Computed values

Sr2Pt4Ge3Sb in P-4m2, #115
functional: r²SCAN
V_zz(Sr): 1.40 ×10²¹ V/m²
Sr-site field-gradient asymmetry parameter: 0.44
magnitude of C_Q(Sr): 10.4 MHz
highest Sr NQR frequency: 1.70 MHz
V_zz(Sb): -16.6 ×10²¹ V/m²
Sb-site field-gradient asymmetry parameter: 0.00

zirconium iron germanide (Zr2FeGe2) in P4/mbm, #127
functional: r²SCAN
V_zz(Zr): -2.22 ×10²¹ V/m²
Zr-site field-gradient asymmetry parameter: 0.76
magnitude of C_Q(Zr): 9.43 MHz
highest Zr NQR frequency: 2.59 MHz
V_zz(Fe): -3.08 ×10²¹ V/m²
Fe-site field-gradient asymmetry parameter: 0.00

La2Y3Se4 in Immm
functional: r²SCAN+rVV10
V_zz(La): -7.43 ×10²¹ V/m²
La-site field-gradient asymmetry parameter: 0.22
magnitude of C_Q(La): 37.0 MHz
highest La NQR frequency: 7.90 MHz

Mg3RhCu2 intermetallic in P4/mmm, #123
functional: r²SCAN
V_zz(Rh): 3.50 ×10²¹ V/m²
Rh-site field-gradient asymmetry parameter: 0.00
V_zz(Cu): -1.25 ×10²¹ V/m²
Cu-site field-gradient asymmetry parameter: 0.00
magnitude of C_Q(Cu): 6.66 MHz
highest Cu NQR frequency: 3.33 MHz

Ta5RuPt4 in P4/mmm
functional: r²SCAN
V_zz(Ru): 5.80 ×10²¹ V/m²
Ru-site field-gradient asymmetry parameter: 0.00
magnitude of C_Q(Ru): 64.5 MHz
highest Ru NQR frequency: 19.4 MHz

β-AgCuPO4
functional: r²SCAN+U
V_zz(Ag): 6.92 ×10²¹ V/m²
Ag-site field-gradient asymmetry parameter: 0.71
V_zz(Cu): 20.1 ×10²¹ V/m²
Cu-site field-gradient asymmetry parameter: 0.49
magnitude of C_Q(Cu): 107 MHz
highest Cu NQR frequency: 55.7 MHz

Ta4CoRh5 in P-1
functional: r²SCAN
V_zz(Co): 1.46 ×10²¹ V/m²
Co-site field-gradient asymmetry parameter: 0.35
magnitude of C_Q(Co): 14.8 MHz
highest Co NQR frequency: 3.13 MHz

HfZn intermetallic in Cmcm, #63
functional: r²SCAN
V_zz(Hf): -19.7 ×10²¹ V/m²
Hf-site field-gradient asymmetry parameter: 0.05
magnitude of C_Q(Hf): 1602 MHz
highest Hf NQR frequency: 343 MHz
V_zz(Zn): 6.73 ×10²¹ V/m²
Zn-site field-gradient asymmetry parameter: 0.03